Simulation summary

r2SCAN+rVV10 predicts that tetragonal zircon BiVO4 in I4_1/amd has a density of 6.31 g/cm³, an energy above competing phases of 18 meV/atom and a cohesive energy of 5.28 eV/atom. Experiment gives it a density of 6.25 g/cm³ (dreyerite, X-ray).